Computed values

At the HSE06 level, a bismuth-on-aluminum substitution (next to 3 C) in rhombohedral Al₆C₃N₂ (R-3m, #166) (1 in every 18 substituted) (remark: doubtful: the k-mesh, or the interpolation on it, may be too coarse) shows a calculated width of the largest electronic gap close to EF of 2.166 eV and a total magnetization of the cell of 0.000 μB. At the r2SCAN level, the (110) surface of Ca2NH (Fd-3m) (8.8 Å film) shows a surface energy per unit area of 1.34 J/m2. According to MACE-MPA-0 (machine-learned potential), N replacing S (N(S)) in ordered Hf2Se0.5S0.5 (#187) (1 in 4) has a substitution energy of 1.41 eV. According to HSE06, Ru substituting for Cr in C15 NbCr2 (Fd-3m) (1 in 16) (remark: doubtful: it includes the strain energy of another functional's geometry) has a substitution energy of -1.28 eV.